When the band of the torsion of CH3 bonded to C (mixed with the skeletal bend at N bonded to two C and Hf; 2 modes per cell) at the reacting site after the step O-H* + Hf(NEtMe)4 → O-Hf(NEtMe)3* + HNEtMe on germanium (100)-(2×1) surface with one OH group and one hydrogen atom per dimer and the groups lined up on one side of the row (slab model with a cell area of 1.3 nm²) is calculated with rev-vdW-DF2 (remark: the product may have lower forms), the harmonic wavenumber (intensity-weighted mean) is 307 cm-1.